{"formula": "TlAgF6", "sg": "P4/mnc, no. 128", "xc": "DFT-HSE06", "calculated energy band gap [eV]": 3.15}
{"formula": "LuSbO3", "sg": "Pnma", "xc": "r²SCAN+rVV10", "V/N [Å^3/atom]": 13.9}